Calculated properties

Calculations on R3m-structured InGaZnO4 with 4.9×10²⁰ Ge atoms per cubic centimeter in place of 4% of its Ga atoms (crystal with Ga and Zn in separate layers, periodic array of neutral dopants, at the undoped r2SCAN lattice, no spin-orbit coupling) with r²SCAN (remark: the same calculation in HSE06 missed its lab check) yield a Fermi level above the valence band edge of 2.497 eV, a rise of the absorption edge of 0.755 eV, an optical effective mass of the electrons of 0.352 m_e and a unscreened plasma energy of 1.39 eV. With HSE06, we obtain for the F_O-Mg_Si complex in α-quartz SiO2 (net spin 1 μB at charge 0 and 0 μB at charge -1) (remark: such values missed their lab check) a relaxation energy (charge 0, from the geometry of charge -1) of 0.96 eV, a Huang Rhys factor (charge 0, from the geometry of charge -1) of 32, an effective phonon energy (charge 0, along the 0/-1 configuration coordinate) of 21 meV, a relaxation energy (charge -1, from the geometry of charge 0) of 1.57 eV, a Huang Rhys factor (charge -1, from the geometry of charge 0) of 56 and an effective phonon energy (charge -1, along the 0/-1 configuration coordinate) of 23 meV. Calculations on the aqueous cleavage of the Si-Si bond of SiF3-SiH2CH3 (a cluster model of carbon-doped silicon) by HF (3 further explicit waters, etchant at 1 mol/L, associative path) with r²SCAN-D4/SMD//B3LYP-D4 (remark: this method missed its lab check) yield a Gibbs energy barrier at 25 °C (largest rise from the reactants or any minimum reached first) of 102.7 kJ/mol and a log10 of the Eyring rate per bond in s⁻¹ (25 °C, 1 mol/L of etchant) of -5.2. Calculations on a Ga atom (bonded to 4 O; 3.61 Å from the defect) at an O vacancy with one H 3.7 Å away (charge -1; as H on metal; the missing O was bonded to 1 Ga and 3 Zn; the metals nearest to the vacant site are Ga at 1.3 Å, Ga at 1.7 Å, Zn at 2.3 Å, Zn at 3.3 Å and Zn at 3.4 Å) in amorphous 1:3:6 indium-gallium-zinc oxide with r²SCAN (remark: such values missed their lab check; a learned potential made the glass; metals trap two of the electrons, and in HSE06 such forms are almost never as stable as charge +1) yield a quadrupole coupling C_Q of ⁷¹Ga of 12.5 MHz and a field-gradient asymmetry η of 0.62. Calculations on the Ge_Si-Mg_Si complex in beta-Si3N4 (charge -1, spin 1/2, about Cs symmetry, nucleus: Mg with 4 N at 1.92 to 2.00 Å, part of the defect, 2.0 Å from the atom with the most spin) with DD-PBE0 on HSE06 geometries yield a quadrupole coupling eQVzz/h of ²⁵Mg of 10.0 MHz and a net spin on the atom (in its Voronoi cell) of -0.001 electrons. Calculations on the point defect Sb_In in GaInZnO4 (space group No. 160) (ordered model, charge +2, no free-carrier scattering, 1e20 defects/cm³) with PBEsol (partly with r²SCAN force constants) + T-matrix and Boltzmann transport (remark: the same calculation in r2SCAN missed its lab check on dopants that give free carriers; the defect's scattering is probably a little low; the real, disordered material conducts heat much less well) yield a lattice thermal conductivity at 300 K (along c) of 15.5 W/(m K). Calculations on SiH2CH3 on Si/Ti-terminated Ti5Si3(0001) with optB88-vdW//rev-vdW-DF2 (remark: the same calculation in rev-vdW-DF2 missed its lab check; the program warned about an electronic state) yield a formation energy (against CH4(g), SiH4(g) and H2(g)) of -1.85 eV. Calculations on a Zn atom (bonded to 4 O and 1 H; to 4 O without the defect; 1.67 Å from the defect) at an O vacancy holding one H (charge +1; as H on metal; the missing O was bonded to 2 Ga and 2 Zn; nearest metals Zn at 1.7 Å, Ga at 1.9 Å, Ga at 2.3 Å, Zn at 2.4 Å and Ga at 3.4 Å) in amorphous 1:3:2 indium-gallium-zinc oxide with LAK on r²SCAN geometries (remark: such values missed their lab check; a learned potential made the glass) yield a quadrupole coupling C_Q of ⁶⁷Zn of -15.3 MHz. Calculations on a C atom (bonded to 3 H and C; one of 2 alike) of intact adsorbed iPrOH on a-Al2O3 functionalized with OH at 7.2 groups/nm² (coverage 0.90 per nm²) with PBEsol ΔSCF on r²SCAN+rVV10 geometries (remark: not checked against measurements; one small patch, and a learned potential made the glass; the surface is metastable, as it has a lower form) yield a core-level C 1s binding-energy shift (relative to C bonded to 3 H and C in gaseous iPrOH, a mean over 2 such atoms) of -0.04 eV. With r²SCAN, we obtain for an O atom (bonded to 3 In and 1 Zn at 2.02 to 2.19 Å) in amorphous In-Zn-O with In:Zn = 5:1 (defect-free, quenched sample 6) (remark: such values missed their lab check; a learned potential made the glass) a quadrupole coupling C_Q of ¹⁷O of -1.61 MHz and a field-gradient asymmetry η of 0.82. With PW6B95-D3(BJ)//ωB97X-D3(BJ), we obtain for the reactant complex of the gas-phase oxidative addition TaHCp2 + Si2H6 → TaH(SiH3)2Cp2 (triplet) (remark: not checked against measurements; strong spin-orbit coupling is left out) an enthalpy at 298 K relative to the separated reactants of -19.2 kJ/mol. Calculations on one impact of a neutral 50 eV Ar atom on bare Si0.5Ge0.5(100), with buckled dimers (p(2×2)) (incident at 55° from the normal, on a line that passes 1.65 Å from Ge at the top and 1.99 Å from Ge 1.5 Å below the top, slab at 0 K) with r²SCAN molecular dynamics (remark: one trajectory, not a mean) yield a greatest depth of the Ar (below the host's highest atom, negative above it) of -0.49 Å, a closest approach of the projectile to any Ge atom of 1.83 Å, a closest approach of the projectile to any Si atom of 1.63 Å, a greatest recoil energy of any of the slab's Si atoms of 6.40 eV and a greatest recoil energy of any of the slab's Ge atoms of 2.20 eV.